crystal, space group, system, functional, result
CdBiO3, R3, "wavelength: 430, thickness: 400, diameter: 20, bias: 0.8, gap: HSE06, bands: semilocal", "a photodiode's simulation (drift-diffusion, with HSE06's gap and AMSET on r2SCAN's bands)", photodiode cut-off frequency 3.05 GHz; photodiode quantum efficiency (QE) at 430 nm 47 %; efficiency-bandwidth product 1.43 GHz; saturation current density J_sat 1829.0 A/cm²
monoclinic HfO2, P21/c, "wavelength: 208, thickness: 1200, diameter: 40, bias: 3, gap: HSE06, bands: semilocal", "a photodiode's simulation (drift-diffusion, with HSE06's gap and AMSET on r2SCAN's bands)", photodiode cut-off frequency 4.78 GHz; photodiode quantum efficiency (QE) at 208 nm 95 %; efficiency-bandwidth product 4.54 GHz; saturation current density J_sat 1943.9 A/cm²
Bi12O20C, R3, "wavelength: 248, thickness: 2000, diameter: 50, bias: 3, gap: HSE06, bands: semilocal", "a photodiode's simulation (drift-diffusion, with HSE06's gap and AMSET on r2SCAN's bands)", photodiode cut-off frequency 0.61 GHz; photodiode quantum efficiency (QE) at 248 nm 100 %; efficiency-bandwidth product 0.61 GHz; saturation current density J_sat 97.6 A/cm²
Sn4Sr3S5, R-3m, "wavelength: 980, thickness: 1500, diameter: 20, bias: 2, gap: HSE06, bands: hse06", "a photodiode's simulation (drift-diffusion, with HSE06's gap and carriers and r2SCAN+rVV10's spectrum)", photodiode cut-off frequency 22.02 GHz; photodiode quantum efficiency (QE) at 980 nm 100 %; efficiency-bandwidth product 22.02 GHz; saturation current density J_sat 1294.3 A/cm²